PBEsol predicts that an Al_Si center (site 2 of 2) in ZrNb2Si2C5 (P3m1, #156) (1/8 substitution) has a substitutional energy of 0.28 eV. r2SCAN predicts that a Br_Cl center in PbFCl-type GdOCl (1/8 substitution) has a substitutional energy of 0.59 eV. r2SCAN+rVV10 gives an Al_O center (site 3 of 9) in Ba2Ru7O18 (P-1, #2) (1/18 substitution) (remark: doubtful: it includes the strain energy of another functional's geometry) a substitutional energy of -0.02 eV. PBEsol gives a Ba_Cs center (18-fold site) in Cs2PdBi2 (C2/c, #15) (1/12 substitution) a substitutional energy of -0.53 eV. PET-OMat-S (machine-learned potential) predicts that an As_N center (site 1 of 4) in Y3Sc5N8 (C2/m, #12) (1/16 substitution) has a substitutional energy of 3.72 eV. LDA predicts that a Br_Se center (site 3 of 3) in MgCd3Se3Te (P3m1, #156) (1/12 substitution) (remark: doubtful: it includes the strain energy of another functional's geometry) has a substitutional energy of 0.45 eV. MS1 gives a Te_S center (site 2 of 2) in 4H-SnS2 (P6_3mc, #186) (1/16 substitution) (remark: doubtful: it includes the strain energy of another functional's geometry) a substitutional energy of 0.78 eV. BEEF-vdW gives Y substituting for Sc in Ba3Sc2ZrO9 (P-3m1) (1 in 4) (remark: doubtful: it includes the strain energy of another functional's geometry) a substitutional energy of 0.40 eV. r2SCAN+rVV10 predicts that a Zn_Ga center in Cu2Ga2S3Te (C2, #5) (1/8 substitution) (remark: doubtful: it includes the strain energy of another functional's geometry) has a substitutional energy of 0.21 eV. PBEsol predicts that a P_Te center in NaCl-type GaTe (1/16 substitution) has a substitutional energy of 0.53 eV. PBEsol predicts that an I_Te center (site 1 of 4) in Ge4STe3 (Cm, #8) (1/12 substitution) has a substitutional energy of 0.42 eV. r2SCAN predicts that Pt substituting for Zr in ZrO2 (Pca21) (1 in 16) has a substitutional energy of 10.16 eV. PET-OMAD-S (machine-learned potential) predicts that a Cd_In center in AgInHfS4 (Imma, #74) (1/4 substitution) has a substitutional energy of 0.89 eV. PET-OMAD-S (machine-learned potential) gives a Ga_Si center in Y6Si2SbTe3 (P-1, #2) (1/6 substitution) a substitutional energy of 0.94 eV. HSE06 predicts that Mn substituting for V (site 1 of 3) in TiTa2V3C3 (P3m1) (1 in 12) has a substitutional energy of 1.29 eV. SevenNet-l3i5 (machine-learned potential) predicts that a Cd_In center (site 2 of 2) in In2Ga5P7 (Cm, #8) (1/4 substitution) has a substitutional energy of 0.52 eV.